Calculated properties

low-density a-InGaZnO4 model with ρ = 5.24 g·cm⁻³, O atom (bonded to 1 In, 1 Ga and 1 Zn; 3.85 Å from the defect) at interstitial H (charge +1; as a hydroxyl; nearest metals Ga at 2.5 Å, Zn at 2.7 Å, In at 2.9 Å, Ga at 3.0 Å and In at 3.0 Å)
functional: HSE06 on r2SCAN geometries
remark: such values missed their lab check; a learned potential made the glass
¹⁷O quadrupolar coupling constant C_Q: 4.90 MHz